Calculated properties

[G0W0@r²SCAN] Hf₃ZrN₄ in #194: lifetime of electrons at 2 eV by G0W0 = 8.9 fs, inelastic mean free path of electrons at 2 eV by G0W0 = 5.3 nm, inelastic mean free path of electrons at 5 eV by G0W0 = 0.7 nm, lifetime of holes at 2 eV by G0W0 = 5.6 fs, inelastic mean free path of holes at 2 eV by G0W0 = 4.2 nm